We ran rev-vdW-DF2 on Sn4S3Se3Te2 (Pm, #6) and found that its density of electronic states g(E) within roughly 0.4 eV on either side of the Fermi level is 0.286 states/eV per atom.
We ran HSE06 on SrMg2InGe (I4mm, #107) and found that its density of electronic states g(E) within roughly 0.2 eV on either side of the Fermi level is 0.220 states/eV per atom.
We ran CAM-B3LYP on P substituting for As (next to 4 In) in In4Ga3As3Sb4 (P1) (1 in 6) and found that its calculated largest energy gap near the Fermi level is 2.578 eV and its calculated gap between the highest occupied and lowest unoccupied levels is 2.578 eV.
When the (10-10) surface of Mg3NiIn3Ge2 (P-62m) (12.5 Å film) is calculated with LDA (remark: doubtful: it includes the strain energy of another functional's geometry), the surface formation energy is 0.7 J m⁻².
We ran MS1 on NaFeGe2O6(001) (C2/c, #15) (7.9 Å thick layer) (remark: not the ground state) and found that its ionisation energy is 6.3 eV.
When Pd2Cu3 (C2/m) is calculated with MS-B86bl, the density of electronic states g(E) within roughly 0.4 eV on either side of the Fermi level is 0.454 states/eV per atom.
We ran r2SCAN+rVV10 on SrCo2O3 (Cmmm, #65) and found that its density of electronic states g(E) within roughly 0.4 eV on either side of the Fermi level is 0.403 states/eV per atom, its near-EF spin polarization is -52.83 % and its maximum spin magnetic moment on a single atom is 1.152 Bohr magnetons.
When InGa5As3Sb3 (Pm, #6) is calculated with HSE06, the calculated gap between the highest occupied and lowest unoccupied levels is 0.044 eV.
When Cs2CuNbS4 (Fddd, #70) is calculated with PBEsol, the V/N is 30 Å3/atom.
We ran SCAN+rVV10 on KMnCl3 (P4/mbm, #127) (remark: not the ground state) and found that its net spin moment is 1.0 μB/atom.
When neutral selenium on the sulfur site in MoVS2Se2 (P-6m2, #187) (periodic cell with 24 atoms) is calculated with r2SCAN-L, the density of electronic states g(E) within roughly 0.4 eV on either side of the Fermi level is 0.318 states/eV per atom, the near-EF spin polarization is -33.30 %, the net spin magnetic moment per cell is 3.678 Bohr magnetons and the maximum spin magnetic moment on a single atom is 0.969 Bohr magnetons.
We ran MS0 on a neutral actinium monovacancy in NaAcFeH6 (P3m1, #156) (periodic cell with 54 atoms) and found that its calculated largest energy gap near the Fermi level is 1.084 eV and its calculated gap between the highest occupied and lowest unoccupied levels is 1.084 eV.
We ran r2SCAN+rVV10 on gallium incorporated on the niobium sublattice in rhombohedral KNbO3 (substituted fraction x = 1/9) and found that its net spin magnetic moment per cell is 2 Bohr magnetons and its maximum spin magnetic moment on a single atom is 0.108 Bohr magnetons.
We ran PBEsol+DMFT on iron incorporated on the iridium sublattice (4-fold site) in Ca2Ir3PtSi4 (C222, #21) (substituted fraction x = 1/9) and found that its max. long-lived d moment (PM state) is 0.427 Bohr magnetons and its max. d-shell μ_inst is 1.753 Bohr magnetons.
We ran PET-OMAD-S (machine-learned potential) on CaMgAgGa (F-43m, #216) and found that its V/N is 21 Å3/atom.
When Ti2SnN(11-20) (P6_3/mmc, #194) (7.8 Å thick layer) is calculated with PBEsol, the density of electronic states g(E) within roughly 0.2 eV on either side of the Fermi level is 0.616 states/eV per atom.